Bi2O2(C4O4) (C2/m)
functional: HSE
calculated minimum vertical gap between the valence and conduction bands: 3.76 eV
calculated band gap in the presence of spin-orbit coupling: 3.35 eV
calculated minimum vertical band gap in the presence of SOC: 3.65 eV

piemontite (Ca$_{2}$MnAl$_{2}$Si$_{3}$O$_{12}$(OH))
functional: r²SCAN+U
shortest H–O bond length: 0.97 angstrom
shortest Si–O bond length: 1.57 angstrom
shortest Al–O bond length: 1.85 angstrom
shortest Mn–O bond length: 1.86 angstrom
shortest Ca–O bond length: 2.24 angstrom

lithium aluminum sulfate (LiAl(SO$_{4}$)$_{2}$) (#12)
functional: r²SCAN
principal component of the electric field gradient at the lithium site: -0.22 ×10²¹ V/m²
η$_{Q}$(Li): 0.17
magnitude of the Li quadrupole coupling constant: 0.217 MHz
highest NQR transition frequency for Li: 0.109 MHz
principal component of the electric field gradient at the aluminum site: -1.15 ×10²¹ V/m²
η$_{Q}$(Al): 0.52

Y$_{2}$Pd$_{2}$Cu (#71)
functional: r²SCAN
C$_{abs}$/V of a small sphere in water (400–700 nm): 22 μm²/μm³
C$_{abs}$/V of a small sphere in water (700–1350 nm): 6.5 μm²/μm³

Li4FePo3O12 (P2)
functional: r²SCAN
density of states effective mass for electrons: 9.6 m_e
electron effective density of states (Nc) at 300 K: 7.4e+20 cm⁻³
separation between the lowest conduction band and the next one of the same spin: 0.71 eV
m$_{h}$*: 7.2 m_e
m$_{dh}$*: 9.0 m_e
effective valence band density of states (300 K): 6.8e+20 cm⁻³

cesium hexachlororhenate (Cs$_{2}$ReCl$_{6}$) (#225)
functional: r²SCAN+rVV10
5p orbital population per Cs atom (occupied states): 6.0
normalized first moment of the occupied Cs 5p projected density of states about the VBM: -6.96 eV
5d orbital population per Re atom (occupied states): 4.9
normalized first moment of the occupied Re 5d projected density of states about the VBM: -3.00 eV
3p orbital population per Cl atom (occupied states): 5.5
normalized first moment of the occupied Cl 3p projected density of states about the VBM: -2.72 eV

Na$_{3}$Pm$_{2}$YSe$_{6}$ (#12)
functional: r²SCAN+rVV10
effective hole mass parallel to a: 0.92 m_e
hole eff. mass (b direction): 0.93 m_e
hole effective mass m$_{h}$* normal to the (001) plane: 1.2 m_e

Tl$_{3}$CrU$_{2}$S$_{6}$ (#12)
functional: r²SCAN+rVV10
site-projected magnetic moment of Cr: 3.45 μ_B
site-projected magnetic moment of U: 2.21 μ_B

α-oxalic acid (C$_{2}$H$_{2}$O$_{4}$)
functional: r²SCAN+rVV10
2p orbital population per C atom (occupied states): 1.7
normalized first moment of the occupied C 2p projected density of states about the VBM: -5.93 eV
1s orbital population per H atom (occupied states): 0.4
normalized first moment of the occupied H 1s projected density of states about the VBM: -7.97 eV
2p orbital population per O atom (occupied states): 4.6
normalized first moment of the occupied O 2p projected density of states about the VBM: -3.75 eV

LaNi$_{3}$PtB (#191)
functional: r²SCAN
La 5d partial density of states at the Fermi level per eV per La atom: 0.37
La 4f partial density of states at the Fermi level per eV per La atom: 0.041
Ni 3d partial density of states at the Fermi level per eV per Ni atom: 0.37
Pt 5d partial density of states at the Fermi level per eV per Pt atom: 0.20
B 2p partial density of states at the Fermi level per eV per B atom: 0.24

GdNiSb2 (P4/nmm)
functional: r²SCAN
lightness (L*): 74
CIE a*: 3
CIELAB b* (+ yellow, − blue): 0.00
CIELAB chroma C*: 3

Rh$_{2}$Zn$_{3}$Sn$_{2}$ (#194)
functional: r²SCAN
5p orbital population per Sn atom (occupied states): 2.8
DOS-weighted average of E − E$_{F}$ over occupied Sn 5p states: -3.25 eV

CuCr$_{2}$WO$_{8}$ (#65)
functional: r²SCAN+U
interband ε$_{2}$ at 0.5 eV: 18
interband ε$_{2}$ at 0.75 eV: 9.2
interband ε$_{2}$ at 1 eV: 5.5
interband ε$_{2}$ at 1.25 eV: 4.6
interband ε$_{2}$ at 1.5 eV: 3.8
interband ε$_{2}$ at 2 eV: 4.0

BaSr$_{2}$Ga$_{4}$ (#71)
functional: r²SCAN
average Ba Bader charge: 1.21 e
average Sr Bader charge: 1.31 e
average Ga Bader charge: -0.96 e

LaNiRuP$_{2}$ (#119)
functional: r²SCAN
shortest Ni–P bond length: 2.29 angstrom
shortest Ru–P bond length: 2.29 angstrom
shortest La–P bond length: 3.18 angstrom

HfTaMn4 (P-6m2)
functional: r²SCAN
5d orbital population per Hf atom (occupied states): 3.2
DOS-weighted average of E − E$_{F}$ over occupied Hf 5d states: -2.14 eV
5d orbital population per Ta atom (occupied states): 4.1
DOS-weighted average of E − E$_{F}$ over occupied Ta 5d states: -2.00 eV
3d orbital population per Mn atom (occupied states): 5.7
DOS-weighted average of E − E$_{F}$ over occupied Mn 3d states: -2.77 eV